Simulation summary

## WCoSrBaO6 in F-43m, V_W^×, supercell of 40 atoms
DFT-r2SCAN results
remark: not the ground state
density of states within about 0.4 eV of the Fermi level: 0.191 states/eV per atom
spin polarisation near the Fermi level: -65.34 %
net spin moment of the cell: 12.21 μB
largest spin moment on one atom: 2.736 μB

## D024 Pd3Ti in P6_3/mmc, Hf_Ti (site 1 of 2), substitution level 1/12
DFT (LDA) results
density of states within about 0.4 eV of the Fermi level: 0.529 states/eV per atom

## Sr5Ga9 in R-3m, K substituting for Sr (16-fold site), 1 in 10
DFT-r2SCAN results
density of states within about 0.4 eV of the Fermi level: 0.367 states/eV per atom

## Ni3PdLaB in P6/mmm
DFT-HSE06 results
density of states within about 0.4 eV of the Fermi level: 0.337 states/eV per atom

## Ag5Ge2O6 in P-31m, neutral Ge-on-Ag antisite (10-fold site), 39-atom cell
AM05 results
density of states within about 0.4 eV of the Fermi level: 0.179 states/eV per atom

## Ga2CuTa in P4/mmm, Hf_Ta, substitution level 1/8
DFT-r2SCAN results
density of states within about 0.4 eV of the Fermi level: 0.213 states/eV per atom

## Al9MoNb2 in C2/m, Zn_Al (site 5 of 5), substitution level 1/27
PBEsol+SOC results
density of states within about 0.4 eV of the Fermi level: 0.234 states/eV per atom
net spin moment of the cell: 0.612 μB
largest spin moment on one atom: 0.265 μB
largest orbital moment on one atom, in size: 0.000 μB

## Na2RuF6 in P-31m, neutral Na vacancy, 27-atom cell
DFT-HSE06 results
density of states within about 0.4 eV of the Fermi level: 0.157 states/eV per atom
spin polarisation near the Fermi level: -100 %
net spin moment of the cell: 7 μB
largest spin moment on one atom: 1.548 μB

## MnWTa2 in Fm-3m, Cr_W, doped with 12.5% chromium
DFT-PBEsol results
density of states within about 0.4 eV of the Fermi level: 0.636 states/eV per atom

## In3HgZn2Ba6 in Immm
SCAN+rVV10 results
density of states within about 0.4 eV of the Fermi level: 0.694 states/eV per atom

## Pt3Fe in P4/mmm, Mn_Fe, substitution level 1/8
DFT-HSE06 results
density of states within about 0.4 eV of the Fermi level: 0.477 states/eV per atom
spin polarisation near the Fermi level: -3.52 %
net spin moment of the cell: 2.113 μB
largest spin moment on one atom: 4.448 μB

## PtZn3 in I4/mmm, Ag substituting for Pt, 1 in 9
DFT-r2SCAN results
density of states within about 0.4 eV of the Fermi level: 0.205 states/eV per atom